1. CdO₈Sn₇ (Pmm2, No. 25), neutral missing tin atom (v_Sn) (site 3 of 4), 32-atom cell, from the pure elements: DFT (r2SCAN) (remark: doubtful: it includes the strain energy of another functional's geometry) defect formation enthalpy ΔH_f 1.94 eV
2. S₈Sn₃Zr (Cm, No. 8): r²SCAN+D3(BJ) m_e* 0.51 m_e
3. (010)-oriented HfMo₂N₄Ti surface (C2/m, No. 12), 5.8 Å film: DFT (r2SCAN) average nearest-neighbor distance 2.014 Å, film thickness t from the outermost nuclear positions 5.140 Å, closest atom–atom distance 1.933 Å
4. (112̄0)-oriented AlBa₂Zn surface (R3m, No. 160), 4.5 Å film: hybrid DFT (HSE06) vacuum work function 2.40 eV